Relaxed structures from a DFT study of Ge on Al's site at the threading screw (c-type) dislocation in AlN (P63mc)

They can include metastable forms and reference structures, such as a clean host or a free molecule. Learned potentials proposed many of the starting structures, and made any amorphous part.

The defect in the dipole's cell (Al335GeN336, net moment 1 μB), relaxed in r2SCAN:
672
Lattice="17.0646 -18.8737 2.4891 20.2065 18.8737 -2.4891 0 0 9.9566" pbc="T T T"
N 26.64 11.69 -1.422
N 15.795 14.374 -1.357
N 17.367 11.685 -1.346
N 20.452 11.699 -1.216
N 23.547 11.701 -1.242
N 18.885 14.417 -1.123
N 21.992 14.411 -1.065
Al 14.233 9.882 -1.031
Al 26.67 9.889 -0.874
Al 15.782 12.566 -0.853
Al 15.804 7.218 -0.827
Al 17.349 9.89 -0.776
N 20.416 17.117 -0.824
Al 25.117 7.2 -0.737
Al 20.451 9.894 -0.659
Al 23.558 9.896 -0.692
Al 25.113 12.586 -0.682
Al 17.353 4.503 -0.553
Al 18.902 7.193 -0.647
Al 22.009 7.196 -0.616
Al 18.89 12.595 -0.641
Al 22 12.592 -0.585
Al 17.307 15.294 -0.55
Al 20.459 4.5 -0.455
Al 23.575 4.502 -0.499
Al 20.434 15.286 -0.413
Al 18.914 1.81 -0.22
Al 22.027 1.81 -0.202
N 31.112 1.86 -0.096
N 4.905 4.51 -0.118
Al 1.779 0.89 0.068
Al 4.882 0.888 0.077
Al 35.923 0.886 0.1
N 7.974 4.614 0.091
Al 14.131 -0.921 0.202
Al 23.543 -0.871 0.155
Al 7.929 0.931 0.242
Al 32.704 0.939 0.182
N 9.328 2.072 0.164
N 32.804 4.513 0.177
Ge 29.562 -0.981 0.342
Al 26.596 -0.894 0.331
N 9.596 7.203 0.4
Al 15.777 -3.576 0.497
Al 6.444 3.598 0.472
N 11.156 9.886 0.545
N 11.069 -4.493 0.597
Al 25.094 -3.586 0.562
N 11.157 4.497 0.585
N 29.762 -4.534 0.665
Al 11.06 1.499 0.667
N 29.682 4.512 0.669
Al 12.672 -3.524 0.823
Al 7.974 6.347 0.804
N 12.709 7.196 0.757
Al 26.616 -6.332 0.904
Al 31.282 3.527 0.857
Al 9.442 3.769 0.876
N 28.184 7.205 0.883
N 14.261 9.887 0.871
N 7.973 -4.479 1.05
Al 28.127 -3.7 0.984
N 31.228 -1.858 1.032
N 12.874 1.956 1.039
N 26.631 9.887 1.025
N 15.815 12.59 1.042
N 14.284 4.548 1.097
N 15.82 7.203 1.074
N 17.364 9.894 1.123
Al 11.132 -6.278 1.175
N 9.554 -1.734 1.214
N 26.613 4.511 1.151
Al 11.116 6.298 1.164
N 25.078 7.201 1.158
N 20.45 9.898 1.241
N 23.539 9.904 1.208
N 25.088 12.603 1.22
Al 9.573 -8.982 1.315
Al 29.736 -6.315 1.262
N 4.892 -4.468 1.336
N 17.352 4.47 1.347
Al 29.776 6.29 1.272
N 18.904 7.181 1.253
N 21.995 7.188 1.286
Al 12.675 8.99 1.314
N 18.905 12.61 1.258
N 21.995 12.608 1.314
N 17.361 15.325 1.343
N 28.135 1.815 1.434
N 20.449 4.473 1.446
N 23.545 4.482 1.403
Al 8.014 -6.293 1.547
Al 9.562 -3.615 1.506
N 6.417 -1.769 1.518
Al 28.221 8.993 1.466
Al 14.234 11.676 1.459
N 20.448 15.311 1.485
Al 31.247 -3.626 1.569
N 34.326 -1.725 1.578
N 15.778 1.746 1.583
N 25.072 1.778 1.606
Al 12.705 3.676 1.557
Al 14.238 6.339 1.573
Al 15.792 8.999 1.614
N 3.33 -1.762 1.652
N 18.892 1.767 1.681
N 22 1.77 1.702
Al 28.194 3.671 1.654
Al 26.656 6.32 1.652
Al 25.102 8.996 1.72
Al 17.345 11.683 1.73
Al 26.65 11.661 1.661
Al 15.794 14.371 1.701
Al 17.339 6.294 1.813
Al 18.896 8.988 1.794
Al 22 8.995 1.834
Al 23.551 11.692 1.835
Al 6.46 -3.603 1.907
Al 15.777 3.604 1.917
Al 20.448 6.294 1.918
Al 23.554 6.302 1.874
Al 20.445 11.691 1.859
N 17.32 -0.929 2
N 20.453 -0.922 2.001
N 1.777 0.931 1.968
N 4.886 0.935 1.982
N 35.916 0.941 1.996
Al 25.111 3.62 1.992
Al 18.884 14.389 1.952
Al 21.995 14.386 2.011
Al 3.345 -3.593 2.061
N 14.108 -0.975 2.122
N 23.588 -0.92 2.061
Al 29.358 0.58 2.123
N 7.934 0.945 2.106
N 32.694 1.026 2.107
Al 18.891 3.6 2.083
Al 22.001 3.604 2.107
Al 7.873 -0.882 2.215
N 26.74 -0.921 2.221
Al 32.729 -0.868 2.215
Al 10.669 -0.72 2.195
Al 14.143 0.946 2.189
N 18.855 -14.372 2.315
N 18.887 -3.607 2.27
N 22.009 -3.604 2.297
Al 4.877 -0.906 2.322
Al 35.913 -0.9 2.34
Al 17.326 0.911 2.344
Al 26.554 0.924 2.313
Al 20.434 17.077 2.252
N 15.727 -14.371 2.398
N 20.439 -6.288 2.447
N 15.762 -3.615 2.393
Al 1.774 -0.903 2.354
Al 20.444 0.913 2.387
Al 23.544 0.923 2.399
N 10.965 0.997 2.425
N 6.463 3.624 2.378
N 17.308 -11.683 2.501
N 20.422 -11.674 2.477
N 18.875 -8.984 2.517
N 17.325 -6.294 2.494
N 25.133 -3.598 2.464
N 23.52 -11.643 2.602
N 15.765 -8.996 2.626
N 21.984 -8.97 2.556
N 23.558 -6.288 2.552
N 14.191 -11.672 2.676
N 25.104 -8.988 2.74
N 14.212 -6.333 2.689
N 12.643 -3.676 2.728
Al 15.754 -1.765 2.733
Al 18.889 -1.777 2.677
Al 22.014 -1.775 2.706
Al 3.335 1.785 2.658
Al 34.365 1.787 2.742
N 9.547 3.696 2.736
N 8.02 6.325 2.704
Al 20.408 -15.292 2.841
N 26.666 -6.307 2.804
Al 25.154 -1.761 2.843
Al 6.422 1.788 2.764
N 31.26 3.703 2.76
Al 17.299 -15.291 2.851
N 12.641 -8.983 2.878
Al 20.444 -4.471 2.925
N 28.237 -3.633 2.877
Al 14.186 -15.291 3.005
Al 18.868 -12.594 3.02
N 11.069 -11.668 2.984
Al 17.338 -4.474 2.971
Al 23.555 -4.468 3.023
N 29.954 -1 3.049
Al 9.486 1.849 3.039
Al 4.897 4.487 2.957
Al 15.764 -12.593 3.116
Al 21.965 -12.584 3.073
Al 17.331 -9.895 3.137
Al 20.427 -9.883 3.105
Al 18.887 -7.179 3.072
Al 21.985 -7.17 3.106
N 11.085 -6.293 3.076
N 11.157 6.273 3.065
Al 23.516 -9.866 3.224
N 9.532 -8.978 3.213
Al 15.793 -7.2 3.191
N 29.786 -6.293 3.165
Al 14.248 -4.532 3.176
Al 7.97 4.521 3.221
Al 32.872 4.541 3.223
N 29.733 6.324 3.174
N 12.71 8.966 3.214
Al 14.227 -9.887 3.315
Al 25.083 -7.189 3.287
Al 26.634 -4.502 3.304
Al 12.732 -1.952 3.313
Al 28.31 -1.84 3.323
Al 31.34 1.965 3.3
Al 12.66 -12.583 3.358
N 7.955 -6.322 3.447
N 9.422 -3.719 3.376
N 28.19 9.004 3.366
N 14.273 11.659 3.358
Al 26.633 -9.881 3.476
Al 12.68 -7.194 3.472
N 31.352 -3.552 3.474
N 12.673 3.522 3.455
N 28.082 3.766 3.508
N 14.253 6.268 3.468
Al 9.562 7.187 3.47
N 15.814 8.969 3.512
Al 11.121 -9.887 3.615
Al 28.193 -7.193 3.59
N 26.606 6.347 3.553
N 25.079 9.006 3.621
Al 11.123 9.877 3.624
N 17.377 11.667 3.626
N 26.632 11.681 3.562
N 15.859 14.347 3.586
Al 11.102 -4.504 3.662
Al 11.072 4.492 3.682
N 17.354 6.265 3.712
N 18.911 8.972 3.694
N 21.998 8.988 3.735
N 23.545 11.707 3.736
Al 9.567 -7.199 3.832
Al 29.766 -4.516 3.765
N 6.423 -3.571 3.816
N 10.964 -1.374 3.793
N 29.58 1.32 3.755
N 15.793 3.562 3.808
Al 29.757 4.546 3.757
N 20.45 6.273 3.818
N 23.538 6.285 3.776
Al 12.663 7.183 3.847
N 20.457 11.693 3.761
N 25.081 3.587 3.901
N 18.911 14.399 3.854
N 22.003 14.411 3.914
N 3.333 -3.566 3.961
N 18.895 3.573 3.982
N 21.991 3.576 4.007
Al 28.216 7.218 3.954
Al 14.231 9.871 3.951
N 7.898 -0.865 4.062
N 32.852 -0.816 4.115
N 14.136 0.868 4.104
Al 26.66 9.888 4.108
Al 15.802 12.551 4.116
Al 7.963 -4.587 4.165
Al 9.284 -2.049 4.2
N 4.872 -0.873 4.222
N 35.955 -0.864 4.234
N 17.321 0.878 4.236
N 26.536 0.873 4.167
Al 27.939 2.056 4.243
Al 14.202 4.484 4.15
Al 15.781 7.185 4.151
Al 25.091 7.231 4.244
Al 17.345 9.874 4.201
N 20.451 17.113 4.155
Al 31.257 -1.794 4.274
N 1.784 -0.873 4.253
N 20.44 0.883 4.285
N 23.53 0.887 4.299
Al 12.475 1.768 4.264
Al 26.612 4.612 4.274
Al 18.89 7.186 4.329
Al 20.447 9.89 4.319
Al 23.55 9.906 4.287
Al 18.897 12.582 4.337
Al 25.113 12.591 4.297
Al 4.894 -4.495 4.414
Al 17.321 4.492 4.423
Al 21.996 7.199 4.364
Al 22.001 12.594 4.394
Al 17.343 15.267 4.429
Al 20.44 4.499 4.523
Al 23.545 4.51 4.48
N 15.819 -1.82 4.629
N 18.911 -1.806 4.576
N 22.03 -1.804 4.605
Al 34.373 -1.788 4.636
N 3.37 1.814 4.558
Al 15.718 1.802 4.603
N 34.454 1.847 4.632
Al 20.448 15.283 4.565
N 20.415 -15.258 4.741
Al 3.335 -1.801 4.736
Al 6.423 -1.803 4.653
N 25.18 -1.803 4.743
N 6.508 1.81 4.666
Al 25.077 1.825 4.749
N 17.298 -15.255 4.751
N 20.458 -4.491 4.826
Al 18.873 1.808 4.751
Al 21.986 1.814 4.787
N 14.176 -15.239 4.899
N 18.872 -12.573 4.92
N 17.344 -4.501 4.871
N 23.583 -4.491 4.926
N 9.691 1.855 4.897
N 4.931 4.5 4.86
N 15.755 -12.566 5.016
N 21.981 -12.568 4.974
N 17.33 -9.89 5.037
N 20.437 -9.878 5.006
N 18.892 -7.188 4.973
N 22.004 -7.181 5.007
Al 1.809 0.891 5.046
N 23.543 -9.873 5.123
N 15.793 -7.22 5.09
N 14.274 -4.606 5.072
N 12.918 -2.066 5.146
Al 17.362 -0.88 5.071
Al 20.462 -0.88 5.075
Al 23.578 -0.875 5.124
Al 4.924 0.885 5.066
Al 35.988 0.895 5.07
N 31.568 2.108 5.109
N 8.053 4.513 5.112
N 32.904 4.631 5.119
Al 17.288 -17.087 5.152
N 12.644 -12.528 5.249
N 14.21 -9.869 5.214
N 25.115 -7.201 5.184
N 26.692 -4.519 5.191
N 28.381 -1.801 5.24
Al 14.315 -0.925 5.227
Al 8.119 0.925 5.171
Al 32.957 0.948 5.234
Al 18.902 -3.574 5.348
Al 26.726 -0.881 5.313
Al 18.861 -14.392 5.392
N 26.666 -9.893 5.374
N 12.652 -7.194 5.375
Al 22.008 -3.573 5.375
N 9.608 7.186 5.368
Al 15.757 -14.388 5.477
N 11.091 -9.873 5.515
N 28.234 -7.211 5.488
Al 20.442 -6.272 5.525
Al 15.802 -3.591 5.459
Al 25.116 -3.576 5.55
Al 6.47 3.58 5.466
N 11.154 9.866 5.522
Al 17.327 -11.693 5.579
Al 20.421 -11.685 5.555
Al 18.884 -8.982 5.594
Al 21.978 -8.973 5.635
Al 17.346 -6.282 5.567
Al 23.545 -6.275 5.629
N 11.091 -4.49 5.562
N 29.824 -4.536 5.647
Al 11.185 -1.496 5.646
Al 29.877 1.47 5.602
N 11.179 4.494 5.576
N 29.743 4.533 5.647
Al 14.229 -11.669 5.749
Al 23.51 -11.671 5.688
Al 15.796 -8.998 5.705
N 9.538 -7.187 5.733
N 12.706 7.18 5.744
Al 25.081 -8.989 5.817
Al 14.272 -6.341 5.782
Al 9.576 3.525 5.798
Al 8.014 6.29 5.775
N 14.262 9.867 5.849
Al 26.642 -6.302 5.877
Al 12.804 -3.763 5.857
Al 28.215 -3.607 5.904
Al 31.444 3.769 5.9
N 28.188 7.221 5.855
Al 12.68 -8.985 5.956
N 9.372 -1.95 6.013
N 14.272 4.48 6.033
N 15.814 7.18 6.047
N 26.642 9.91 6.008
N 15.845 12.526 6.016
Al 11.124 -11.664 6.069
Al 11.131 -6.291 6.14
N 7.962 -4.541 6.069
N 28.07 1.96 6.062
N 25.082 7.218 6.145
N 17.371 9.869 6.1
N 31.391 -1.845 6.168
N 12.69 1.736 6.199
N 26.621 4.56 6.174
Al 11.113 6.277 6.155
Al 29.782 6.315 6.248
N 18.908 7.175 6.231
N 20.455 9.894 6.22
N 23.543 9.911 6.188
N 18.913 12.597 6.239
N 25.099 12.615 6.196
Al 9.574 -8.98 6.291
Al 29.746 -6.315 6.257
N 4.894 -4.461 6.314
N 17.353 4.473 6.326
N 22 7.188 6.265
Al 12.675 8.975 6.293
N 22.002 12.611 6.294
N 17.366 15.292 6.336
N 20.456 4.472 6.424
N 23.553 4.478 6.381
Al 28.228 9.008 6.445
Al 14.237 11.657 6.43
Al 8.009 -6.331 6.548
Al 9.541 -3.671 6.532
Al 31.337 -3.677 6.526
N 34.429 -1.771 6.538
N 6.469 -1.74 6.55
N 15.826 1.774 6.508
Al 12.684 3.616 6.489
Al 14.233 6.294 6.527
N 20.456 15.309 6.464
N 3.354 -1.759 6.638
N 25.146 1.759 6.647
Al 28.208 3.67 6.602
Al 15.791 8.981 6.588
Al 26.673 11.696 6.639
N 18.909 1.771 6.653
N 22.018 1.772 6.688
Al 26.664 6.351 6.653
Al 25.109 9.013 6.703
Al 17.362 11.651 6.711
Al 15.836 14.274 6.702
Al 29.935 -0.953 6.783
Al 17.341 6.292 6.791
Al 18.903 8.978 6.774
Al 22.006 8.995 6.813
Al 20.454 11.688 6.839
Al 23.561 11.7 6.814
Al 6.468 -3.597 6.886
N 1.812 0.932 6.947
Al 15.784 3.608 6.894
Al 20.453 6.292 6.897
Al 23.561 6.302 6.851
Al 18.898 14.379 6.932
N 17.325 -17.052 7.05
Al 3.353 -3.59 7.044
N 17.358 -0.928 6.978
N 20.463 -0.921 6.977
N 23.576 -0.926 7.021
N 4.934 0.937 6.961
N 35.985 0.938 6.974
Al 25.128 3.618 6.975
Al 22.006 14.388 6.99
N 14.31 -0.94 7.093
N 32.959 0.934 7.093
N 8.143 0.981 7.092
Al 18.898 3.602 7.058
Al 22.012 3.604 7.09
N 18.896 -3.607 7.25
Al 8.101 -0.94 7.159
N 26.724 -0.943 7.216
Al 32.898 -0.902 7.186
Al 11.58 0.718 7.179
N 30.058 0.756 7.214
Al 14.372 0.886 7.203
Al 20.44 17.076 7.231
N 18.875 -14.37 7.293
N 22.009 -3.606 7.276
Al 1.799 -0.902 7.334
Al 4.918 -0.903 7.306
Al 35.96 -0.903 7.315
Al 17.364 0.913 7.318
Al 26.805 0.985 7.274
N 15.763 -14.354 7.376
N 20.443 -6.292 7.426
N 15.783 -3.617 7.365
N 25.121 -3.611 7.449
N 11.278 -0.999 7.408
Al 20.462 0.914 7.364
Al 23.584 0.917 7.369
N 6.486 3.62 7.362
N 17.322 -11.676 7.48
N 20.434 -11.679 7.456
N 18.881 -8.985 7.495
N 21.991 -8.983 7.535
N 17.333 -6.296 7.469
N 23.555 -6.298 7.53
N 23.543 -11.679 7.585
N 14.219 -11.634 7.65
N 15.776 -8.984 7.605
Al 3.365 1.786 7.633
N 25.101 -9.01 7.714
N 14.228 -6.318 7.682
N 12.699 -3.691 7.718
Al 18.907 -1.777 7.659
Al 22.011 -1.775 7.682
Al 6.495 1.771 7.7
N 9.605 3.679 7.704
N 8.033 6.335 7.667
Al 17.323 -15.287 7.831
Al 20.427 -15.293 7.818
N 26.648 -6.359 7.77
N 28.191 -3.768 7.773
Al 15.822 -1.782 7.754
Al 25.11 -1.758 7.797
Al 34.444 1.786 7.755
N 31.318 3.647 7.751
N 12.647 -8.97 7.857
Al 17.349 -4.48 7.947
Al 20.447 -4.475 7.904
Al 4.91 4.481 7.939
Al 14.227 -15.267 7.97
Al 18.878 -12.593 7.999
N 11.087 -11.647 7.972
N 11.089 -6.267 8.042
Al 23.544 -4.478 8.003
Al 12.759 -1.847 8.025
Al 31.337 1.758 7.98
Al 15.778 -12.58 8.092
Al 21.976 -12.596 8.055
Al 17.338 -9.89 8.117
Al 20.431 -9.888 8.084
Al 18.891 -7.182 8.051
Al 21.984 -7.18 8.084
N 11.161 6.295 8.057
N 29.735 6.274 8.147
Al 23.522 -9.893 8.201
N 9.538 -8.957 8.192
Al 15.804 -7.193 8.179
N 29.776 -6.332 8.153
Al 14.276 -4.516 8.204
Al 7.998 4.535 8.151
Al 32.888 4.496 8.241
N 12.712 8.978 8.193
Al 12.705 -12.521 8.348
Al 14.239 -9.864 8.296
Al 25.069 -7.217 8.263
Al 26.604 -4.571 8.264
Al 28.048 -2.028 8.269
Al 9.517 1.956 8.289
N 28.195 8.986 8.345
N 14.267 11.667 8.33
Al 12.684 -7.181 8.446
N 7.994 -6.263 8.444
N 31.426 -3.785 8.4
N 9.572 -3.518 8.431
N 12.826 3.721 8.359
N 14.293 6.325 8.428
Al 26.631 -9.9 8.451
N 29.824 -1.516 8.515
N 28.204 3.498 8.517
N 26.649 6.284 8.547
Al 9.564 7.191 8.454
N 15.824 8.991 8.488
Al 11.125 -9.868 8.597
Al 28.183 -7.217 8.57
Al 11.145 4.506 8.643
N 25.094 8.99 8.6
Al 11.12 9.875 8.602
Al 11.173 -4.487 8.66
Al 29.743 -4.54 8.72
Al 29.811 4.476 8.729
N 17.367 6.276 8.694
N 23.551 6.277 8.75
N 18.914 8.979 8.674
N 22.003 8.987 8.713
Al 9.583 -7.177 8.824
N 6.452 -3.555 8.778
N 11.284 1.376 8.774
N 15.826 3.576 8.804
N 20.46 6.275 8.797
Al 12.68 7.199 8.813
N 3.349 -3.564 8.942
N 25.108 3.573 8.867
Al 28.235 7.195 8.944
N 14.352 0.869 9.05
N 18.917 3.574 8.958
N 22.013 3.576 8.988
Al 8.041 -4.479 9.124
Al 31.465 -2.092 9.137
N 8.106 -0.861 9.074
N 32.868 -0.912 9.06
Al 14.284 4.591 9.149
Al 9.763 -1.764 9.236
N 1.795 -0.874 9.234
N 4.92 -0.871 9.199
N 35.955 -0.873 9.218
N 17.379 0.879 9.218
N 26.771 0.881 9.202
Al 12.964 2.052 9.184
Al 26.694 4.5 9.222
N 20.471 0.883 9.263
N 23.587 0.879 9.263
Al 4.921 -4.483 9.39
N 3.335 1.814 9.533
Al 28.341 1.84 9.518
Al 6.522 -1.795 9.571
N 18.886 -1.804 9.56
N 22.006 -1.803 9.585
Al 34.387 -1.801 9.63
N 6.428 1.827 9.596
Al 15.825 1.809 9.644
N 17.315 -15.253 9.732
N 20.43 -15.257 9.719
Al 3.362 -1.798 9.707
N 15.744 -1.805 9.656
N 25.096 -1.81 9.701
Al 25.169 1.815 9.661
N 34.334 1.808 9.661
N 20.444 -4.491 9.806
N 14.204 -15.248 9.875
N 18.874 -12.57 9.9
N 17.319 -4.493 9.851
N 23.561 -4.5 9.905
N 12.563 -1.852 9.882
N 15.759 -12.563 9.993
N 21.986 -12.573 9.955
N 17.322 -9.881 10.017
N 20.433 -9.879 9.985
N 18.881 -7.184 9.953
N 21.994 -7.184 9.985
Al 17.322 -17.086 10.135
N 23.538 -9.879 10.099
N 15.768 -7.192 10.076
N 14.196 -4.51 10.095
N 27.978 -2.057 10.12
Al 17.326 -0.878 10.061
Al 20.444 -0.879 10.056
N 12.652 -12.557 10.247
N 14.204 -9.871 10.196
N 25.095 -7.222 10.163
N 26.638 -4.586 10.166
N 12.637 -7.189 10.345
Al 18.886 -3.573 10.327
Al 18.872 -14.39 10.371
N 26.662 -9.895 10.353
Al 21.994 -3.574 10.354
Al 15.767 -14.385 10.452
Al 20.424 -11.685 10.533
N 11.088 -9.883 10.495
N 28.218 -7.221 10.47
Al 20.434 -6.271 10.504
Al 17.326 -11.687 10.557
Al 18.88 -8.979 10.573
Al 21.975 -8.974 10.612
Al 17.334 -6.274 10.551
Al 23.535 -6.28 10.607
Al 14.23 -11.675 10.736
Al 23.515 -11.673 10.659
Al 15.784 -8.984 10.685
N 9.54 -7.185 10.721
Al 25.074 -8.999 10.796
Al 14.231 -6.29 10.754
Al 12.674 -8.981 10.935
Al 11.121 -11.684 11.043
N 17.278 -17.061 12.037
